First-principles data

At the HSE06 level, KSiH3 (P21/m) shows a calculated smallest direct gap of 3.01 eV.

According to HSE06, Cs2ZnSnTe4 (Fddd) has a calculated smallest direct gap of 1.71 eV and a calculated band gap including spin-orbit coupling of 1.47 eV.

At the HSE06 level, NiWSe2Cl2 (P3m1) shows a calculated smallest direct gap of 1.81 eV.

At the HSE06 level, Zn2In2RhVO9 (Cm) shows a calculated smallest direct gap of 2.70 eV, a density ρ of 6.41 g/cm3 and a signed distance to the hull of all other phases (positive above) of 40 meV/atom.